First-principles data

HSE06 run on melt-quenched amorphous tungsten-oxygen (25 at.% W and 75 at.% O), substitutional Cr on the W site (Cr(W)) (remark: this method failed its lab check; a learned potential made the glass; the carrier often lies away from the defect) finished: standard deviation of the (-3/-4) charge transition level above the VBM across sites = 0.26 eV
HSE06 run on melt-quenched amorphous silicon-oxygen (33.3 at.% Si and 66.7 at.% O), substitutional Ba on the Si site (Ba(Si)) (remark: this method failed its lab check; a learned potential made the glass; HSE06 spreads holes too much in silica) finished: standard deviation of the (0/-1) charge transition level above the VBM across sites = 0.45 eV, standard deviation of the (0/-2) charge transition level above the VBM across sites = 0.33 eV